{"formula": "B substituting for Si at the Σ9 (221)[1-10] symmetric tilt grain boundary in fluorite CoSi2", "case": "substituting for Si 0.2 Å from the boundary plane, one solute atom per 1.27 nm²", "xc": "r2SCAN", "remark": "not checked against measurements", "segregation energy relative to a substitutional site in bulk CoSi2 (negative = favorable segregation) [eV]": -1.03}